Simulation summary

Q: What does DFT-r2SCAN give for Ni₆LaSi₄ (P6̄m2)?
A: The unit cell dimension a is 6.618 angstrom and the length of lattice vector c is 3.767 angstrom.

Q: What does r2SCAN+D3(BJ) give for a (100)-oriented surface of CuTaTi (P4/nmm) (9.5 Å film)?
A: The work function is 3.61 eV.

Q: What does DFT-r2SCAN give for neutral sulfur on the chromium site in Cr₄ZnCuS₈ (I4̄m2) (28-atom cell)?
A: The average DOS within approximately ±0.4 eV of the Fermi level is 0.191 states/eV per atom, the spin polarization near the Fermi level is 83.67 %, the M_tot per cell is 20 μB and the largest atomic spin magnetic moment is 3.001 μB.

Q: What does DFT (LDA) give for a neutral vacancy on the tellurium sublattice (site 2 of 2) in Pb₈S₃SeTe₄ (R3̄m) (32-atom cell, from the pure elements) (remark: doubtful: it includes the strain energy of another functional's geometry)?
A: The defect formation energy is 2.60 eV.

Q: What does DFT-PBEsol give for Cu₂PdSc₈ (C2/m)?
A: The average volume per atom is 19.9 Å3/atom.

Task: estimate the DFT (LDA) result for a sheet of LaBrI2 (Cmcm) (1 layer).
Answer: E_vac − E_VBM 6.40 eV

Task: estimate the DFT-r2SCAN result for Pd₂CoGe₅Sb₃ (P1).
Answer: E_form 0.03 eV per atom

Q: What does mTASK give for a (101)-oriented surface of Al₄Cu₂Fe (I4/mmm) (11.5 Å film)?
A: The work function is 4.31 eV.

Task: estimate the mBEEF result for neutral magnesium on the gold site in GaAu₂MgBa (I4̄m2) (25-atom cell).
Answer: average DOS within approximately ±0.4 eV of the Fermi level 0.525 states/eV per atom

Q: What does DFT-HSE06 give for a (110)-oriented surface of RuWTaTi (P4mm) (4.4 Å film) (remark: doubtful: it includes the strain energy of another functional's geometry)?
A: The surface energy is 3.06 J/m2.

Task: estimate the DFT-PBEsol result for a (001)-oriented surface of naquite (FeSi) (8.8 Å film).
Answer: largest atomic spin magnetic moment 1.551 μB

Q: What does DFT-PBEsol give for the (010) surface of Cu4Al (P21/m) (8.3 Å film)?
A: The average DOS within approximately ±0.2 eV of the Fermi level is 0.357 states/eV per atom.

Q: What does MACE-MPA-0 (machine-learned potential) give for Ti₄Zr₃As₄ (Immm)?
A: The compression modulus is 169 GPa.

Task: estimate the HISS result for a (010)-oriented surface of NiCoZr₂ (P2₁/m) (4.0 Å film) (remark: doubtful: it includes the strain energy of another functional's geometry).
Answer: surface energy 2.07 J/m2

Task: estimate the r2SCAN+D3(BJ)-ATM result for ScYCS (P6₃mc).
Answer: calculated occupied-unoccupied gap 0.187 eV

Task: estimate the HSE06+D3(BJ) result for P substituting for Se (site 3 of 5) in InGa7Te3Se5 (P3m1) (1 in 15) (remark: doubtful: it includes the strain energy of another functional's geometry).
Answer: substitutional energy 1.64 eV